With r²SCAN, we obtain for Si incorporated on the O sublattice (Si_{O}) in rhombohedral TiBaO3 (remark: this charge state isn't settled) a shortest Si–Ti bond length, q = -2 of 2.24 Å and a Si off-site displacement, q = -2 of 0.06 Å.